Computed values

* Sn$_3$Ge$_8$Si (space group P3m1), +6.75% shear strain between [11-20] and [0001]: LDA strain energy 10.46 meV atom⁻¹, σ$_{shear}$ 1.915 GPa
* Nb$_3$HfC$_2$P$_2$ (space group P3m1): LDA density of states N(E) averaged over approximately E$_F$ ± 0.2 eV 0.250 states/eV per atom